Computed values

NaCaLaF6 (space group P3) | DD-r2SCANH with spin-orbit coupling | computed band gap 12.75 eV
K2PdI4 (space group P4/mmm) | HSE06 | computed band gap 1.57 eV
lithium indium ditelluride (LiInTe2) (space group I222, #23) | HSE06 | computed band gap 0.82 eV; vs lab value: LiInTe2 (tetragonal, I-42d): band gap = 1.5 eV (direct)
calcite-type aluminium orthoborate | DD-r2SCANH | computed band gap 10.13 eV
rhombohedral lithium metaniobate (space group R3c, #161) | DD-r2SCANH with spin-orbit coupling | computed band gap 5.66 eV; vs lab value: band gap = 4.19 eV (ultraviolet reflectivity)
PdHBr (space group P3m1, #156) | r2SCAN+rVV10 | computed band gap 0.39 eV
LuRuCH (space group Pmmm, #47) | r2SCAN | computed band gap 0.00 eV
AuRbCl3 (space group C2/m, #12) | HSE06 | computed band gap 1.14 eV
SnN2H2 (space group I-42d, #122) | r2SCAN+rVV10 | computed band gap 2.06 eV
WTeBr4 (space group I4, #79) | HSE06 | computed band gap 1.77 eV
Sn2SrCl6 (space group P3, #143) | HSE06 | computed band gap 3.66 eV
Ge2As2Te5 (space group P-3m1) | HSE06 | computed band gap 0.48 eV